* EtI adsorbed on hydroxylated α-Al2O3(0001), with 15.3 bridging OH per nm², coverage 0.73 per nm², intact: ωB97M-V//r2SCAN+rVV10 (remark: not checked against measurements) binding energy to the surface (negative if bound) -0.55 eV
* atomic N adsorbed on bare θ-TaN(0001), ending in Ta, coverage 1.12 per nm²: r2SCAN+rVV10 in VASP (remark: this method missed its lab check; the surface is metastable, as it has a lower form) binding energy to the surface (negative if bound) -7.78 eV, ΔE_ads relative to ½ N₂(g) -3.00 eV
* NO on Si-terminated h-MoSi₂(10-11): r2SCAN+rVV10//rev-vdW-DF2 (remark: the same calculation in rev-vdW-DF2 missed its lab check; some starts fell apart, so it may be short-lived) ΔE_ads (negative for stable adsorption) -2.62 eV, formation energy (gas-phase references: NH₃, H₂O, H₂) 1.84 eV
* MeNH2 adsorbed on Ru(0001), with a quarter layer of O in hcp hollows (2×2), coverage 0.99 per nm², intact: RPBE (remark: not checked against measurements) binding energy to the surface (negative if bound) -0.84 eV
* Al(N(CH3)2)Cl2 adsorbed on Al-terminated Al3Ti(110): r2SCAN+rVV10//rev-vdW-DF2 (remark: the same calculation in rev-vdW-DF2 missed its lab check) ΔE_ads (negative for stable adsorption) -2.61 eV, ΔE_form, energy zero set by solid Al and CH₄, NH₃, HCl and H₂ gases -2.98 eV
* Mo(CO)6 adsorbed on hydroxylated monoclinic HfO2(-111), with 2.3 terminal OH and 2.3 bridging OH per nm², coverage 0.76 per nm², intact: RPA@PBEsol//r2SCAN+rVV10 (remark: not checked against measurements; a bond of the surface opens) binding energy to the surface (negative if bound) -0.68 eV
* NH₃ adsorbed on hydroxylated rutile SnO₂(110), with 4.7 terminal OH and 4.7 bridging OH per nm², coverage 0.78 per nm², intact: ωB97M-V//r2SCAN+rVV10 (remark: not checked against measurements; depends on the slab's thickness; at best metastable, as a reacted form is lower in r2SCAN+rVV10) binding energy to the surface (negative if bound) -0.51 eV
* ZrCl₄ adsorbed on the hydroxylated anatase TiO₂ (001) surface (4.7 terminal OH nm⁻²), coverage 0.78 per nm², intact: HSE06-D3//r2SCAN+rVV10 (remark: not checked against measurements; the real surface's reconstruction is left out) binding energy to the surface (negative if bound) -1.83 eV
* Al(CH3)3 adsorbed on Al/Ni-terminated NiAl(110) precovered with 2.4 acac per nm², 1.64 nm² cell, acac: acetylacetonate: optB88-vdW//rev-vdW-DF2 (remark: the same calculation in rev-vdW-DF2 missed its lab check on clean surfaces) ΔE_ads (negative for stable adsorption) -0.70 eV
* Ru(EtCp)2 adsorbed on α-cristobalite SiO2(101) with 2.4 OSiMe3 and 2.4 OH per nm², coverage 0.61 per nm², intact: RPBE-D3//r2SCAN+rVV10 (remark: not checked against measurements; one of several forms of this termination) binding energy to the surface (negative if bound) -0.65 eV
* acetic acid adsorbed on bare monoclinic WO3(001), coverage 0.92 per nm², intact: HSE06-D3//r2SCAN+rVV10 binding energy to the surface (negative if bound) -1.24 eV
* TaCp(CO)4 adsorbed on Al-terminated Al3Ta(110): rev-vdW-DF2 (remark: this method missed its lab check) ΔE_ads (negative for stable adsorption) -0.85 eV, formation energy relative to Ta(s), CH₄(g), H₂O(g) and H₂(g) 12.12 eV
* CH3 adsorbed on Al/Rh-terminated RhAl(110) precovered with 7.9 CH3 per nm², 1.01 nm² cell: RPBE//rev-vdW-DF2 (remark: the same calculation in rev-vdW-DF2 missed its lab check on clean surfaces) ΔE_ads (negative for stable adsorption) 0.10 eV, ΔE_ads relative to the clean surface (positive = weaker adsorption) 1.46 eV
* CF₃COOH adsorbed on an amorphous Si₂N₂O surface terminated with 1.7 NH₂, 3.4 OH and 3.4 NH groups per nm², coverage 0.85 per nm², intact: HSE06-D3//r2SCAN+rVV10 (remark: not checked against measurements; one small patch, and a learned potential made the glass; the surface is metastable, as it has a lower form; at best metastable, as a reacted form is lower in r2SCAN+rVV10) binding energy to the surface (negative if bound) -0.99 eV
* adsorbed SiCl₄ on hydroxylated bixbyite-type Y₂O₃(111), 3.1 bridging OH/nm², coverage 0.52 per nm², intact: rev-vdW-DF2//r2SCAN+rVV10 (remark: not checked against measurements; at best metastable, as a reacted form is lower in r2SCAN+rVV10) binding energy to the surface (negative if bound) -1.80 eV
* (3-aminopropyl)triethoxysilane adsorbed on Si(100)-(2×1), with one H on each dimer atom, coverage 0.42 per nm², intact: rev-vdW-DF2//r2SCAN+rVV10 (remark: not checked against measurements) binding energy to the surface (negative if bound) -0.60 eV
* Sn(NMe2)4 adsorbed on bare Ge(100), with buckled dimers (p(2×2)), coverage 0.78 per nm², intact: r2SCAN+rVV10 (remark: this method missed its lab check; at best metastable, as a reacted form is lower in r2SCAN+rVV10) binding energy to the surface (negative if bound) -2.59 eV
* AlMe2(OiPr) adsorbed on bare Ir(111), coverage 0.98 per nm², intact: rev-vdW-DF2 (remark: the same calculation in r2SCAN+rVV10 missed its lab check; partly dissociated, with a bond stretched by over 18%; counts from the monomer, though the vapour can be largely dimers) binding energy to the surface (negative if bound) -2.44 eV
* surface-bound NHNH on (001)-oriented, Mo/N-terminated beta-phase Mo₂N: optB88-vdW//rev-vdW-DF2 (remark: the same calculation in rev-vdW-DF2 missed its lab check) ΔE_ads (negative for stable adsorption) -3.58 eV, ΔE_f [NH₃(g)/H₂(g) reference] -0.40 eV
* atomic F adsorbed on Si0.5Ge0.5(100)-(2×1), with one H on each dimer atom, coverage 0.82 per nm²: ωB97M-V//r2SCAN+rVV10 (remark: not checked against measurements; one random arrangement of the alloy; a bond of the surface opens) binding energy to the surface (negative if bound) -3.88 eV, ΔE_ads relative to ½ F₂(g) -3.06 eV
* AlH₂I adsorbed on Al-terminated theta-CuAl₂(001): RPBE//rev-vdW-DF2 (remark: the same calculation in rev-vdW-DF2 missed its lab check) ΔE_ads (negative for stable adsorption) -1.32 eV, E_form (ref. Al(s), HI(g), H₂(g)) -1.44 eV
* ClF₃ on the clean bixbyite In₂O₃(111) surface, coverage 0.56 per nm², intact: ωB97M-V//r2SCAN+rVV10 (remark: not checked against measurements; partly dissociated, with a bond stretched by over 18%; at best metastable, as a reacted form is lower in r2SCAN+rVV10) binding energy to the surface (negative if bound) -1.34 eV
* hexafluoroacetylacetone (enol) adsorbed on diamond(100)-(2×1), with one H on each dimer atom, coverage 0.99 per nm², intact: ωB97M-V//r2SCAN+rVV10 (remark: not checked against measurements) binding energy to the surface (negative if bound) -0.62 eV
* cyclo[CH2CH2CH2CH2CH2] adsorbed on Rh(211): RPBE//rev-vdW-DF2 (remark: the same calculation in rev-vdW-DF2 missed its lab check) ΔE_ads (negative for stable adsorption) 0.26 eV, ΔE_f [CH₄(g)/H₂(g) reference] 4.36 eV